| compound | space group | case | method | remark | smallest-magnitude principal value of the ²⁹Si hyperfine tensor [MHz] | ²⁹Si principal hyperfine coupling constant (intermediate in magnitude) [MHz] | ²⁹Si principal hyperfine coupling constant of largest magnitude [MHz] |
|---|---|---|---|---|---|---|---|
| 3C-SiC | F-43m | vacancy of C next to a vacancy of Si, 3C polytype, charge 0, spin 1, about C3v symmetry, nucleus: Si with 4 C at 1.83 to 1.91 Å, 1.83 Å from the atom with the most spin, mean of 3 alike | HSE06 | the isotropic part lacks core polarization | 12.3 | 12.4 | 12.8 |